Formula  Symmetry  System  Method  Cell volume per atom [Å^3/atom]
Ba2ZrTiO6  P4/mmm  +1.2% uniaxial strain along [100]  rigid-ion Morse (force field)  13.9
O<sub>4</sub>TiV  #44  -  PET-OMat-S (machine-learned potential)  11.7
Sr2MnS4  I4/mmm  +3.6% biaxial strain in the (001) plane  DFT (PBEsol)  22.7
HfLi<sub>2</sub>O<sub>6</sub>Te  #146  -  DFT (r2SCAN)  10.5